Calculated properties

Formula, Symmetry, Case, Method, Remark, Result
TaNbTiVO8, Cm, -, DFT-PBE, doubtful: it includes the strain energy of another functional's geometry, formation energy from the elements -2.68 eV atom⁻¹
trigonal MgNb2O9PbSr2, P-3m1, at 5 GPa, DFT-PBE, -, cell volume per atom 12.8 Å3/atom
SnGeHfZrO6, R3m, -, MACE-MPA-0 (machine-learned potential), -, bulk modulus K 113 GPa
tetragonal NbP, I41md, -, DFT-PBEsol, -, lowest optical phonon frequency at Γ (imaginary shown as negative) 186.0 cm^-1
monoclinic AgAu2Pt, P2/m, -, DFT-PBEsol, -, formation energy from the elements 0.00 eV atom⁻¹
FeNiB2, Amm2, +2.4% biaxial strain in the (001) plane, DFT-PBE, -, electronic DOS in a window of about ±0.2 eV centered on the Fermi energy 0.395 states/eV per atom; average Fermi velocity 3.392 10⁵ m/s; spin polarisation near the Fermi level 12.04 %; maximum local spin moment 1.240 μ_B; average in-plane stress (σxx + σyy)/2 (tensile > 0) 10.46 GPa
double perovskite Cl6Cs2NaSc, -, -, hybrid DFT (HSE06), -, computed smallest direct gap 5.647 eV
tetragonal SiS2, I-42d, -3% uniaxial strain along [100], DFT (r2SCAN), -, lowest optical phonon frequency at Γ (imaginary shown as negative) 125.1 cm^-1